First-principles data

With PBEsol, we obtain for the (001) CsNaMgO2 surface (space group C2/c) (9.7 Å thin film) an E_vac − E_VBM of 3.20 eV.
Calculations on the (110) Au3In3Sn2 surface (space group Pmm2) (9.5 Å thin film) with WC yield a density of states within about 0.2 eV of the Fermi energy of 0.384 states/eV per atom.